DFT results

compound, symmetry, functional, remark, computed band gap [eV], observed
HfNaRbBr6, P-31c, HSE06, -, 4.70, -
UFr2S3, C2/m, r²SCAN+rVV10, -, 0.59, -
CoCu7SrBa7O24, R3m, HSE06, -, 0.00, -
Co2ZnPbF8, P2/m, HSE06, -, 4.98, -
Mg2H3F, Cmcm, HSE06, -, 5.36, -
CdAg2SiSeS3, Cm, GW (G0W0 from r²SCAN), -, 2.02, -
GaAgMg, P-6m2, r2SCAN, -, 0.00, -
CaTiIr2Al, I-4m2, r2SCAN, -, 0.00, -
Sc2BiP, P63/mmc, HSE06, -, 0.00, -
BaNdGaO4, P212121, HSE06, 4f levels left out, 5.48, -
C6H16I2N2Pd, C2/c, HSE06, -, 2.68, -
Al6InZn12, R-3m, r2SCAN, -, 0.00, -
pyrite-type CdS2, -, HSE06, -, 2.20, -
Mn2RaP2, I4/mmm, r2SCAN, -, 0.63, -
Tl2Mn2VTe6, C2/m, HSE06, -, 0.00, -
Mn3Rb4Cl10, I4/mmm, HSE06, -, 5.42, -
FeAgO3, R-3, r²SCAN+U, -, 0.00, -
TbNaSiS4, P21/m, HSE06, 4f levels left out, 3.34, -
Li2HfZrO2N2, P4/mmm, HSE06, -, 0.66, -
Mg2TlNaCl8, P2/m, HSE06, -, 2.90, -
Pd(NO3)2·2H2O, P21/c, HSE06, -, 3.88, -
SrLa2Co3O9, P-1, HSE06, -, 0.00, -
NiCoLaH6, P-6m2, HSE06, -, 0.00, -
AgPd2W, P4/mmm, r2SCAN, -, 0.00, -
Bi2K2SeS3, P1, HSE06, -, 1.90, -
Cu3GeF8, C222, r²SCAN+U, -, 0.00, -
elpasolite AlLiNa2H6, -, HSE06, -, 3.79, -
Fe4CaSi6, I-42m, HSE06, -, 0.20, -
CuK2CsO2, I4/mmm, HSE06, -, 2.93, -
Ga4HgSb4Se, R3m, HSE06, -, 0.55, -
ε-GaTe, P-6m2, HSE06, -, 1.08, GaTe (C2/m): band gap 1.66 eV (298 K)
UInMg2S6, R3, HSE06, -, 2.22, -